DFT results

Compound; Symmetry; Case; Functional; Remark; Distance of the sodium atom from its nominal lattice position [angstrom]
monoclinic HfO2; P21/c; Na_{Hf}, net charge -3 e; r2SCAN meta-GGA; -; 0.06
wurtzite AlN; P63mc; Na_{Al}, net charge -2 e; r2SCAN meta-GGA; -; 0.02
C; Fd-3m; Na on C's site, charge +1, 2 unpaired electrons; r2SCAN meta-GGA; rough, as its spin state depends on the k-points; 0.02